ScAgHfSe4 in Imma | SG4 | cell volume per atom: 24.2 Å3/atom